Computed values

At the ωB97M-V//r2SCAN+rVV10 level, amorphous SiO2 bearing 4.1 OH per nm², with adsorbed HI (intact molecule, surface coverage 0.69 nm^-2) (remark: the same calculation in r2SCAN+rVV10 missed its lab check; one small patch, and a learned potential made the glass; the surface is metastable, as it has a lower form) shows an E_slab+ads − E_slab − E_ads,free of -0.39 eV.

At the RPA+rSE@PBEsol//r2SCAN+rVV10 level, Si(100)-(2×1) with one H on each dimer atom and adsorbed CH4 (intact molecule, surface coverage 0.85 nm^-2) (remark: not checked against measurements) shows an E_slab+ads − E_slab − E_ads,free of -0.12 eV.

According to rev-vdW-DF2//r2SCAN+rVV10, BCl3 adsorbed on a free monolayer of MoS2, with one top S in 16 missing (coverage 0.72 per nm², intact) (remark: not checked against measurements) has an E_slab+ads − E_slab − E_ads,free of -0.38 eV.

According to RPA@PBEsol//r2SCAN+rVV10, aniline adsorbed on fluorinated monoclinic HfO2(001), with 7.6 bridging F per nm² (intact molecule, surface coverage 0.95 nm^-2) (remark: not checked against measurements; one of several forms of this termination; the surface is metastable, as it has a lower form) has an E_slab+ads − E_slab − E_ads,free of -1.53 eV.